Computed values

When GeS2 (P2_1/c) is calculated with LDA (remark: doubtful: it includes the strain energy of another functional's geometry), the E_f is -0.39 eV atom⁻¹. In the lab, GeS2 (phase not stated) shows a formation enthalpy of -125.4 kJ/mol, or -0.4332 eV/atom (298 K).
We ran optB88-vdW on In4GaSb3Te3 (Pmm2) (remark: doubtful: it includes the strain energy of another functional's geometry) and found that its E_f is -0.17 eV atom⁻¹.
When Hf2Cu3Ga (R-3m) is calculated with r²SCAN, the magnetization M is 0.34 μB per atom.
We ran r²SCAN on the potassium samarium telluride KSmTe2 (R-3m) and found that its DOS within ~0.2 eV of E_F is 0.656 states/eV per atom, its Fermi velocity averaged over the Fermi surface is 1.532 10⁵ m/s, its DOS spin polarization near E_F is 88.28 % and its highest spin magnetic moment among all atomic sites is 5.404 Bohr magnetons.